We ran r2SCAN on trigonal Al2ScInN4 (space group P3m1, no. 156) and found that its hole effective mass (harmonic mean over directions) is 0.851 m_0.